Calculated properties

Crystal	Symmetry	System	Method	Remark	Result
rhombohedral Pt2La3	R-3	(10-11) surface, slab: large	RPBE	-	E_ads of CO (RPBE) -2.098 eV
orthorhombic Al2ZnPt5	Cmmm	(221) surface	RPBE	-	E_ads of CO (RPBE) -1.44 eV; E_ads of COOH (RPBE) -1.14 eV; RPBE adsorption energy difference (CO minus COOH) -0.30 eV
hexagonal Bi3CdZr5	P63/mcm	(10-10) surface	RPBE	-	E_ads of CO (RPBE) -2.109 eV
tetragonal W3Nb2Ta4	I4/mmm	(001) surface, slab: large	RPBE	-	E_ads of CO (RPBE) -3.272 eV
tetragonal AgZrMg	P4/nmm	(001) surface	RPBE	-	E_ads of CO (RPBE) -0.28 eV
tetragonal AlIr5Mg2B2	P4/mbm	(110) surface	RPBE	-	E_ads of CO (RPBE) -1.81 eV
orthorhombic Pd2Ca3AsP2	Cmcm	(010) surface	RPBE	-	E_ads of CO (RPBE) -0.53 eV
hexagonal CuZr5Sb3	P63/mcm	(10-10) surface	RPBE	-	E_ads of CO (RPBE) -1.928 eV
tetragonal W2B	I4/mcm	(001) surface	RPBE	-	E_ads of CO (RPBE) -2.143 eV
PdAg2Se	Cmcm	(110) surface	RPBE	-	E_ads of CO (RPBE) -0.11 eV; E_ads of COOH (RPBE) 0.50 eV; RPBE adsorption energy difference (CO minus COOH) -0.61 eV
tetragonal Y5SbTe4	I4/mmm	(001) surface	RPBE	-	E_ads of CO (RPBE) -0.58 eV
tetragonal Au4Pd4Hf	I4/mmm	(110) surface	RPBE	-	E_ads of CO (RPBE) -0.59 eV; E_ads of COOH (RPBE) 0.08 eV; RPBE adsorption energy difference (CO minus COOH) -0.67 eV
orthorhombic Au6Cu5	Immm	(123) surface	RPBE	-	E_ads of CO (RPBE) -0.52 eV; E_ads of COOH (RPBE) 0.09 eV; RPBE adsorption energy difference (CO minus COOH) -0.61 eV
cubic Zn3Ni2Si	Fd-3m	(100) surface	RPBE	-	E_ads of CO (RPBE) -1.11 eV
tetragonal Ga4ZnNi	I4/mcm	(110) surface	RPBE	relaxed again to a volume 8% larger than its try's	E_ads of CO (RPBE) -0.74 eV; E_ads of COOH (RPBE) -0.28 eV; RPBE adsorption energy difference (CO minus COOH) -0.46 eV
Nb6PtCu	Pm-3	(111) surface	RPBE	-	E_ads of CO (RPBE) -2.29 eV; RPBE adsorption energy of C 0.60 eV; energy of adsorption of C minus that of CO using the Hammer–Hansen–Nørskov revised PBE (RPBE) functional 2.89 eV
Zr2TiN3	Immm	(010) surface	RPBE	-	E_ads of CO (RPBE) -0.61 eV
orthorhombic Rh4TmGe2	Pnma	(001) surface, slab: large	RPBE	-	E_ads of CO (RPBE) -1.781 eV
orthorhombic CuMgAs	Pnma	(410) surface	RPBE	-	E_ads of CO (RPBE) -0.36 eV
tetragonal Ru3Sc3Pa	I4mm	(001) surface	RPBE	-	E_ads of CO (RPBE) -2.90 eV
PtAg2S	Cmcm	(110) surface	RPBE	-	E_ads of CO (RPBE) -0.12 eV; E_ads of COOH (RPBE) 0.30 eV; RPBE adsorption energy difference (CO minus COOH) -0.42 eV
Ti2MoIn	P4/mmm	(001) surface	RPBE	-	E_ads of CO (RPBE) -2.786 eV
triclinic Ag19Cu21	P1	(001) surface	RPBE	-	E_ads of CO (RPBE) -0.49 eV; E_ads of COOH (RPBE) 0.04 eV; RPBE adsorption energy difference (CO minus COOH) -0.53 eV
tetragonal Mo2LaSi2C	P4/mmm	(001) surface	RPBE	-	E_ads of CO (RPBE) -0.728 eV
tetragonal CuPd2H2	I4/mmm	(103) surface	RPBE	-	E_ads of CO (RPBE) -0.97 eV
orthorhombic GaHf3N	Cmcm	(130) surface	RPBE	-	E_ads of CO (RPBE) -2.20 eV
orthorhombic Au5Pm3	Cmcm	(110) surface	RPBE	-	E_ads of CO (RPBE) -0.43 eV
MnP-type IrSi	Pnma	(011) surface	RPBE	-	E_ads of CO (RPBE) -1.08 eV
Ta2Fe3Ga	P63/mmc	(0001) surface	RPBE	-	E_ads of CO (RPBE) -1.581 eV
orthorhombic Au3Pd2Sr3	Cmcm	(001) surface	RPBE	relaxed again to a volume 8% larger than its try's	E_ads of CO (RPBE) -0.50 eV
rhombohedral InBi2Se4	R-3m	(0001) surface	RPBE	-	E_ads of CO (RPBE) -0.01 eV
tetragonal Pt4Mg3Li	P4/mmm	(201) surface	RPBE	-	E_ads of CO (RPBE) -1.453 eV